crystal  space group  system  theory  remark  result  lab value
Pb$_4$S$_3$Se(11-20)  No. 166  thickness t = 10.7 Å  HSE  -  calculated E$_g$^dir 0.714 eV  -
BaSeS  Cc  (010) surface, 9.6 Å film  GGA-PBEsol  -  E$_{vac}$ − E$_{VBM}$ 4.36 eV  -
Al$_5$P$_4$As  No. 160  neutral missing aluminum atom (site 3 of 5), 30-atom supercell, elemental reference states  DFT-LDA  doubtful: it includes the strain energy of another functional's geometry  E$_{form}$ 5.21 eV  -
FeCoAs$_2$(010)  No. 31  thickness t = 5.2 Å  GGA-PBE  doubtful  WF 4.83 eV  -
In$_4$AlP$_3$Sb$_2$(010)  No. 160  thickness t = 4.3 Å  GGA-PBEsol  -  E$_{vac}$ − E$_{VBM}$ 5.24 eV  -
InAlS$_3$  No. 155  -  PET-MAD-S 1.6 (machine-learned potential)  -  E$_{form}$ -0.97 eV/atom  -
β-Si$_3$N$_4$(0001)  -  thickness t = 7.3 Å  PBE+D3(BJ)  -  electron affinity (EA) 4.05 eV  Si3N4 (amorphous): electron affinity 2.1 eV
Co$_4$GeSi$_3$  No. 146  indium replacing germanium, substituted fraction x = 1/4  PET-OMat-S+D3(BJ) (machine-learned potential)  -  substitution energy 1.64 eV  -
WSSe  -  neutral W vacancy in a sheet, 36-atom cell, from the pure elements  MACE-MPA-0+D3(BJ) (machine-learned potential)  -  E$_{form}$ 3.37 eV  -
AlInP$_2$  No. 115  -  CHGNet 0.3.0 (machine-learned potential)  -  Debye temperature Θ$_D$ from the average sound velocity 178.3 K  -
Si$_3$C$_2$Ge(100)  No. 119  thickness t = 8.2 Å  GGA-PBE  -  WF 4.48 eV  -
Sn$_2$GeSeTe$_2$  No. 156  -  TPSS  -  calculated band gap E$_g$ 0.36 eV  -
WPb2  P6222  -  GGA-PBE  -  a-axis length 5.555 Å; unit cell dimension c 7.609 Å; mass density 14.65 g/cc; average nearest-neighbor distance ⟨d$_{NN}$⟩ 2.987 Å; minimum nearest-neighbour distance 2.987 Å  -
ScY$_2$AlO$_6$(11-20)  No. 187  thickness t = 7.1 Å  r²SCAN  -  surface energy σ 1.18 J m-2  -
FeRu$_3$Zn$_2$Ge$_2$  No. 107  -  PET-OMat-S (machine-learned potential)  -  B$_0$ 155 GPa  -
MgZnHF$_3$(110)  No. 63  thickness t = 13.5 Å  HSE06@PBE  -  calculated E$_g$^dir 7.134 eV  -
Mo$_2$S$_3$Se  No. 12  two-dimensional crystal, 3 layers thick  r²SCAN  doubtful  E$_{vac}$ − E$_{VBM}$ 5.18 eV  -
BaSrTi2O6  P4mm  N substituting for O (site 4 of 4), 16.7% N  GGA-PBEsol  -  total magnetic moment per cell 1 μB; largest on-site spin moment 0.471 μB  -
HfTiN  Cmmm  neutral Ti vacancy, 24-atom cell, from the pure elements  SevenNet-l3i5 (machine-learned potential)  -  E$_{form}$ 2.54 eV  -
zinc blende GaSb  No. 216  aluminum replacing gallium, substituted fraction x = 1/27  r2SCANh  -  calculated widest band gap in the vicinity of the Fermi level 0.699 eV; calculated HOMO-LUMO energy gap ΔE$_{HL}$ 0.699 eV  undoped GaSb (cubic, F-43m): band gap 0.7 eV (300 K)
SrAg$_5$  No. 191  potassium replacing strontium, with 16.7% potassium  GGA-PBE  -  average DOS within approximately ±0.4 eV of the Fermi level 0.364 states/eV per atom  -
SrZnPF  -  (100) film, about 8 Å thick, with Mg for the outermost Zn  optB88-vdW  -  electron affinity (EA) 3.01 eV  -
NbMoSe$_4$  No. 8  -  PBE+D3(BJ)  -  average DOS within approximately ±0.2 eV of the Fermi level 0.551 states/eV per atom  -
CdZn3S4  P3m1  neutral Cd-on-Zn antisite (site 1 of 3), 32-atom cell, from the pure elements  GGA-PBEsol  -  E$_{form}$ 0.46 eV  -